{"formula": "sphalerite-type BeO with Zn occupying 41.7% of the cation sublattice", "case": "zero stress, one Be28Zn20O48 special quasirandom structure (SQS)", "xc": "DFT (r2SCAN)", "remark": "the same calculation in HSE06 missed its lab check", "computed band-gap energy (counting any defect levels) [eV]": 3.43}
{"formula": "zinc blende AlN with Mg on 6.25% of the cation sites and compensating vacancies on 2.08% of the N sites", "case": "stress-free, one quasi-random Al45Mg3N47 cell", "xc": "DFT-PBEsol", "remark": "the same calculation in HSE06 missed its lab check", "computed band-gap energy (counting any defect levels) [eV]": 1.07}
{"formula": "Tb-doped m-HfO2 (P21/c), 6.25 cat% Tb, with 1.56% compensating O vacancies", "case": "zero stress, one Hf30Tb2O63 special quasirandom structure (SQS)", "xc": "hybrid DFT (HSE06)", "remark": "not checked against measurements; 4f levels left out", "computed band-gap energy (counting any defect levels) [eV]": 5.47}
{"formula": "Pbca HfO2 with 6.25% La cation-site substitution, 1.56% compensating O-site vacancies and 1.56% uncompensated O-site vacancies", "case": "zero stress, one Hf30La2O62 special quasirandom structure (SQS)", "xc": "HSE06 on r2SCAN+rVV10 geometries", "remark": "not checked against measurements", "computed band-gap energy (counting any defect levels) [eV]": 1.20}
{"formula": "Hf0.5Zr0.5O2:Ga (Pca2₁, 12.5% cation-site substitution, 3.12% of O sites vacant for charge balance)", "case": "Hf14Zr14Ga4O62 SQS supercell, one configuration, matched to the polar phase's (001) plane at -2% biaxial strain, own lowest-energy orientation", "xc": "DFT (LDA)", "remark": "not checked against measurements", "computed band-gap energy (counting any defect levels) [eV]": 3.79}
{"formula": "HfO2:Sc (Pca2₁, 6.25% cation-site substitution, 1.56% of O sites vacant for charge balance)", "case": "Hf30Sc2O63 SQS supercell, one configuration, matched to the polar phase's (111) plane at -1% biaxial strain, own lowest-energy orientation", "xc": "DFT (LDA)", "remark": "not checked against measurements", "computed band-gap energy (counting any defect levels) [eV]": 3.45}
{"formula": "monolayer H-MoTe2 on a polar monolayer of α-In2Se3-type Ga2Te3", "case": "2×2 on √3×√3 cells, rotated by 30°, the polar layer strained to fit, the polar layer's dipole towards H-MoTe2, which lies on its fourfold side", "xc": "HSE06 on r2SCAN+rVV10 geometries", "remark": "not checked against measurements", "computed band-gap energy [eV]": 0.71}
{"formula": "AbbA-BccB-CbbC-AccA-stacked 4-layer GaSe", "case": "stacking sequence read from the bottom up, capital letters denote anions", "xc": "HSE06 on r2SCAN+rVV10 geometries", "remark": "not checked against measurements", "computed band-gap energy [eV]": 2.13}
{"formula": "polar orthorhombic (Pca21) ZrO2 with C on 3.12% of the anion sites and compensating vacancies on 3.12% of the O sites", "case": "relaxed lattice, Zr32C2O60 simulation cell", "xc": "HSE06 on r2SCAN+rVV10 geometries", "remark": "not checked against measurements", "computed band-gap energy (counting any defect levels) [eV]": 3.26}
{"formula": "wurtzite-type GaN with neodymium substituted on 25% of the cation sites", "case": "stress-free, single Ga36Nd12N48 special quasirandom structure, collective polarization reversal through the hexagonal-BN-like intermediate", "xc": "HSE06 on r2SCAN+rVV10 geometries", "remark": "4f levels left out", "computed band-gap energy (at the transition state) [eV]": 1.99}
{"formula": "Y-doped antipolar orthorhombic Pbca HfO2 with 12.5% Y on the cation sites and 3.12% charge-compensating O vacancies on the O sites", "case": "Hf28Y4O62 SQS supercell, one configuration, matched to the polar phase's (111) plane at 0% biaxial strain, own lowest-energy orientation", "xc": "HSE06 on r2SCAN+rVV10 geometries", "remark": "not checked against measurements", "computed band-gap energy (counting any defect levels) [eV]": 5.50}
{"formula": "polar orthorhombic (Pca21) HfO2 with Gd on 12.5% of the cation sites and compensating vacancies on 3.12% of the O sites", "case": "clamped to the polar phase's (111) plane at -2% biaxial strain, in its own lowest orientation, one quasi-random Hf28Gd4O62 cell", "xc": "HSE06 on r2SCAN+rVV10 geometries", "remark": "not checked against measurements; 4f levels left out", "computed band-gap energy (counting any defect levels) [eV]": 5.42}
{"formula": "rock salt GaN with Mg on 4.17% of the cation sites and Ge on 4.17% of the cation sites", "case": "stress-free, one quasi-random Ga44Mg2Ge2N48 cell", "xc": "DFT (LDA)", "remark": "the same calculation in HSE06 missed its lab check", "computed band-gap energy (counting any defect levels) [eV]": 0.49}
{"formula": "Tb-doped m-ZrO2 (P21/c), 6.25 cat% Tb, with 1.56% compensating O vacancies", "case": "zero stress, one Zr30Tb2O63 special quasirandom structure (SQS)", "xc": "HSE06 on r2SCAN+rVV10 geometries", "remark": "not checked against measurements; 4f levels left out", "computed band-gap energy (counting any defect levels) [eV]": 5.16}
{"formula": "tetragonal (P42/nmc) Hf0.5Zr0.5O2 with Mg on 6.25% of the cation sites and compensating vacancies on 3.12% of the O sites", "case": "clamped to the polar phase's (111) plane at -2% biaxial strain, in its own lowest orientation, one quasi-random Hf15Zr15Mg2O62 cell", "xc": "DFT-PBEsol", "remark": "not checked against measurements; the tetragonal cell is distorted, and is tetragonal only on average", "computed band-gap energy (counting any defect levels) [eV]": 4.08}
{"formula": "HfO2:Sr (Pca2₁, 6.25% cation-site substitution, 3.12% of O sites vacant for charge balance)", "case": "Hf30Sr2O62 SQS supercell, one configuration, matched to the polar phase's (111) plane at +2% biaxial strain, own lowest-energy orientation", "xc": "DFT (r2SCAN)", "remark": "not checked against measurements; the best-oriented polar phase is strongly distorted", "computed band-gap energy (counting any defect levels) [eV]": 4.45}
{"formula": "wurtzite-structure Al0.75Sc0.25N containing 4.17 at.% magnesium and 4.17 at.% zirconium relative to total cations", "case": "zero stress, one Al32Sc12Zr2Mg2N48 special quasirandom structure (SQS)", "xc": "HSE06 on r2SCAN+rVV10 geometries", "remark": "this method missed its lab check", "computed band-gap energy (counting any defect levels) [eV]": 4.17}
{"formula": "superlattice of alternating (001) layers of perovskite BaTiO3 and CaTiO3", "case": "1 and 1 cation planes in turn, stress-free, space group Pmm2", "xc": "DD-PBE0 on r2SCAN+rVV10 geometries", "remark": "not checked against measurements", "computed band-gap energy [eV]": 3.54}
{"formula": "rock-salt SrO supercell with 4 of its 16 Sr atoms replaced by Be", "case": "single SQS, zero stress, space group P1", "xc": "DD-PBE0 on r2SCAN+rVV10 geometries", "remark": "not checked against measurements", "computed band-gap energy [eV]": 5.99}
{"formula": "polar orthorhombic (Pca21) Hf0.25Zr0.75O2 with Ba on 6.25% of the cation sites and compensating vacancies on 3.12% of the O sites", "case": "stress-free, one quasi-random Zr23Hf7Ba2O62 cell, uniform polarization reversal with oxygen crossing the cation planes, through Pbcm", "xc": "HSE06 on r2SCAN+rVV10 geometries", "computed band-gap energy (at the transition state) [eV]": 4.95}
{"formula": "Ba-doped antipolar orthorhombic Pbca Hf0.5Zr0.5O2 with 3.12% Ba on the cation sites and 1.56% charge-compensating O vacancies on the O sites", "case": "Zr16Hf15BaO63 SQS supercell, one configuration, matched to the polar phase's (111) plane at 0% biaxial strain, own lowest-energy orientation", "xc": "HSE06 on r2SCAN+rVV10 geometries", "remark": "not checked against measurements", "computed band-gap energy (counting any defect levels) [eV]": 5.54}
{"formula": "layered hexagonal phase of AlN containing lithium at 4.17% and hafnium at 8.33% of the cation sites, constrained to stay flat", "case": "zero stress, one Al42Hf4Li2N48 special quasirandom structure (SQS)", "xc": "HSE06 on r2SCAN+rVV10 geometries", "remark": "this method missed its lab check", "computed band-gap energy (counting any defect levels) [eV]": 3.54}
{"formula": "layered hexagonal (held flat) Al0.67Sc0.33N with Zn on 8.33% of the cation sites and Hf on 8.33% of the cation sites", "case": "stress-free, one quasi-random Al24Sc16Hf4Zn4N48 cell", "xc": "r2SCAN+rVV10", "remark": "the same calculation in HSE06 missed its lab check", "computed band-gap energy (counting any defect levels) [eV]": 1.33}
{"formula": "ZrO2:Sr (Pca2₁, 6.25% cation-site substitution, 3.12% of O sites vacant for charge balance)", "case": "Zr30Sr2O62 SQS supercell, one configuration, matched to the polar phase's (111) plane at +2% biaxial strain, own lowest-energy orientation", "xc": "r2SCAN+rVV10", "remark": "not checked against measurements; the best-oriented polar phase is strongly distorted", "computed band-gap energy (counting any defect levels) [eV]": 4.17}